Simulation summary

Hartree-Fock gives tetragonal Ca2SrHf2O7 (space group I4/mmm) a computed band gap Eg of 13.48 eV. SCAN0 gives monoclinic BeCdGeS2O2 (space group C2) a computed band gap Eg of 3.47 eV. HSE06 gives Pb2Ti3O8 (space group C2/m) a computed band gap Eg of 3.15 eV. HSE06 predicts that K2ZnSiTe4 (space group I-42m) has a computed band gap Eg of 1.76 eV. PBEsol gives hexagonal LiICl2 (space group P63/mmc) a computed band gap Eg of 0.72 eV. BLYP predicts that tetragonal FePtSi2 (space group P4/mmm) has a computed band gap Eg of 0.00 eV. HSE12 predicts that tetragonal BaCuGe3 (space group I4mm) has a computed band gap Eg of 0.00 eV. HSE12 gives monoclinic Ag2Al2SSe3 (space group C2) (uniaxial strain ∥ [100]: +1.2%) a computed band gap Eg of 2.83 eV. r2SCAN predicts that L12 Pt3Pd (using the Pt3Ag cell parameters) has a computed band gap Eg of 0.00 eV. GW (G₀W₀@HSE06) gives monoclinic calcium tellurate (CaTeO4) (space group P2/c) (using the CaWO4 cell parameters) a computed band gap Eg of 5.28 eV. HSE06 predicts that trigonal SrSbBiO6 (space group P312) (uniaxial strain ∥ [11-20]: +3%) has a computed band gap Eg of 3.13 eV. SCAN predicts that VSe (space group P63/mmc) (+2% uniaxial strain along [0001]) (remark: not the ground state) has a computed band gap Eg of 0.32 eV. HSE06 predicts that AgCdHgGaTe4 (space group I-4) has a computed band gap Eg of 0.95 eV. B3LYP gives rhombohedral B5PAsSb3 (space group R3m) (+0.75% isotropic strain within the (10-10) plane) a computed band gap Eg of 1.72 eV. GW (G₀W₀@HSE06) gives calcite calcium carbonate (space group R-3c) ((10-10) in-plane biaxial strain of +2.25%, no out-of-plane cell relaxation) a computed band gap Eg of 8.43 eV. M11 predicts that orthorhombic InAl3N4 (space group Amm2) has a computed band gap Eg of 8.79 eV. In experiments on ZnO (F-43m), the band gap is 3.27 eV (zinc blende). HSE06 predicts that cubic zinc oxide (ZnO) (space group F-43m) has a computed band gap Eg of 2.22 eV. HSE06 predicts that LaCaNiCu (space group Amm2) has a computed band gap Eg of 0.00 eV. PBEsol predicts that Al2AsSb (space group C222) has a computed band gap Eg of 1.06 eV. LAK gives triclinic Cu2HgBr3I (space group P1) a computed band gap Eg of 0.73 eV. In experiments on unstrained YVO4 (I41/amd), the band gap is 3.5 eV. PBE0 predicts that scheelite-type yttrium orthovanadate (space group I41/a) (uniaxial strain ∥ [001]: +1%) has a computed band gap Eg of 5.16 eV. HSE06 gives orthorhombic Mo2RhIr (space group Pmmm) a computed band gap Eg of 0.00 eV. sX-LDA gives monoclinic LaLuSi2O7 (space group C2) a computed band gap Eg of 6.08 eV. r2SCANh gives InGa3P4 (space group Pmm2) a computed band gap Eg of 2.19 eV. r2SCAN predicts that tetragonal Mg4CuGa (space group I422) has a computed band gap Eg of 0.00 eV. GLLB-SC gives orthorhombic Mg2Cd2SeTe3 (space group Amm2) a computed band gap Eg of 2.33 eV. HSE06 gives rhombohedral Na2NiO2 (space group R-3m) a computed band gap Eg of 0.00 eV. HSE06 gives tetragonal ScLa (space group P4/nmm) a computed band gap Eg of 0.00 eV. HISS gives orthorhombic Ag2CuIn (space group Pmmm) a computed band gap Eg of 0.00 eV. MGGAC predicts that monoclinic Li2ScYSe4 (space group P2/m) has a computed band gap Eg of 2.11 eV. Measurements on Si0.5Ge0.5 (alloy, amorphous) find an optical gap of 1.43 eV (film, hydrogenated a-Si,Ge:H, about 50 at.% Ge, magnetron sputtered, Tauc plot). PBEsol predicts that zinc-blende SiGe (space group F-43m) (+1% biaxial strain in the (111) plane) has a computed band gap Eg of 0.40 eV. LC-ωPBE gives tetragonal KCd4Sb3 (space group P4/mmm) a computed band gap Eg of 4.14 eV.